First-principles data

Ru3AuAl4 (space group Pmmm) by r2SCAN => average volume per atom 13.7 Å³ per atom
Ti6Co7 (space group R-3m) by r²SCAN, with faces that a learned potential relaxed and DFT didn't => formation energy of a 5 nm nanoparticle from MLIP-relaxed slabs (no DFT relaxation) 0.041 eV/atom
Ti6AlC4 (001) surface (space group Cmcm) by r2SCAN => E_ads(F) from r2SCAN -3.417 eV
normal spinel MgAl2O4 by HSE06 => computed minimum vertical gap between the valence and conduction bands 7.22 eV, ρ 3.59 g/cm^3, signed distance to the hull of all other phases (positive above) -47 meV/atom [experimental value: density 3.6 g/cm³]
Fe17Ni12 (space group I-43m) by r2SCAN => mean formation energy of a set of vacancies 1.35 eV
SbAsSe3 (space group Pnma) by G0W0 with spin-orbit coupling => computed E_g 0.83 eV
Rb2PdP2 (space group Cmcm) by r²SCAN+rVV10 => magnetization M 0.00 μB per atom
Cu23Ag17 (space group P1) by revTPSS => ρ 10.02 g/cm^3, density of states at the Fermi level 0.29 per eV per atom